Computed values

Crystal & Space group & System & Functional & Remark & Result \\
\hline
MgO & Fm-3m & Al on Mg's site next to Ti on Mg's site, charge +1, spin 1, about C2v symmetry, nucleus: Ti with 6 O at 2.14 to 2.17 Å, part of the defect and with the most spin & r2SCAN on HSE06 geometries & not checked against measurements & C$_Q$(⁴⁷Ti) -29.8 MHz \\
rutile titanium dioxide & - & vanadium on the titanium site, charge 0, spin 1/2, about C2v symmetry, nucleus: Ti with 6 O at 1.90 to 2.01 Å, 2.92 Å from the atom with the most spin, mean of 2 alike & PBEsol on HSE06 geometries & not checked against measurements; its structure isn't quite that of the measured centre & C$_Q$(⁴⁷Ti) -16.4 MHz \\
wurtzite aluminum nitride & P6$_3$mc, #186 & (Hf$_{\mathrm{Al}}$ + Ti$_{\mathrm{Al}}$) complex, charge 0, spin 1, about C1 symmetry, nucleus: Ti with 4 N at 1.99 to 2.11 Å, part of the defect and with the most spin & DD-PBE0 on HSE06 geometries & not checked against measurements & C$_Q$(⁴⁷Ti) -37.1 MHz \\
ferroelectric orthorhombic hafnium oxide & - & (C$_{\mathrm{O}}$ + Ti$_{\mathrm{Hf}}$) complex, charge -1, spin 1/2, on the O site with 3 Hf at a mean 2.10 Å, about C1 symmetry, nucleus: Ti with 1 C at 1.89 Å and 6 O at 2.07 to 2.38 Å, part of the defect, 1.89 Å from the atom with the most spin & HSE & not checked against measurements; this charge is never the stable one; the electron may be partly the host's own & C$_Q$(⁴⁷Ti) -52.0 MHz; quadrupole asymmetry parameter 0.68 \\
β-gallium oxide & C2/m, #12 & (F$_{\mathrm{O}}$ + Ti$_{\mathrm{Ga}}$) complex, charge +1, spin 1/2, on the O site with 3 Ga at a mean 1.91 Å and the Ga site with 6 O at a mean 2.00 Å, about C1 symmetry, nucleus: Ti with 5 O at 1.95 to 2.14 Å and 1 F at 2.14 Å, part of the defect and with the most spin & HSE & not checked against measurements & C$_Q$(⁴⁷Ti) -32.3 MHz; quadrupole asymmetry parameter 0.56 \\
antiferrodistortive strontium titanate & - & point defect Cr$_{\mathrm{Ti}}$, charge 0, spin 1, about C1 symmetry, nucleus: Ti with 6 O at 1.87 to 2.06 Å, 3.86 Å from the atom with the most spin, mean of 2 alike & PBEsol on HSE06 geometries & not checked against measurements; some of the distortion may be the host's own & C$_Q$(⁴⁷Ti) 3.84 MHz \\
monoclinic ZrO2 & P21/c & Si on Zr's site next to Ti on Zr's site, charge -1, spin 1/2, about C1 symmetry, nucleus: Ti with 7 O at 2.01 to 2.37 Å and 1 Si at 2.84 Å, part of the defect and with the most spin & HSE & not checked against measurements & C$_Q$(⁴⁷Ti) -46.9 MHz; quadrupole asymmetry parameter 0.46 \\
4H-silicon carbide & P6$_3$mc, #186 & (Cl$_{\mathrm{C}}$ + Ti$_{\mathrm{Si}}$) complex, 4H polytype, charge 0, spin 1/2, on the quasi-cubic site of C and the quasi-cubic site of Si, about Cs symmetry, nucleus: Ti with 4 C at 1.96 to 2.39 Å, 1 Cl at 2.41 Å and 1 Si at 2.64 Å, part of the defect and with the most spin & r2SCAN on HSE06 geometries & not checked against measurements; the ground state is unsure & C$_Q$(⁴⁷Ti) 52.2 MHz \\